{"compound": "V4SiSb2(101) surface", "space_group": "I4/mcm", "system": "t_film = 10.5 Å", "method": "DFT (PBEsol)", "surface energy [J/m2]": 1.8}
{"compound": "ZnAg4Pd5(110) surface", "space_group": "P4/mmm", "system": "t_film = 6.0 Å", "method": "DFT (PBEsol)", "density of states within about 0.2 eV of the Fermi level [states/eV per atom]": 0.576}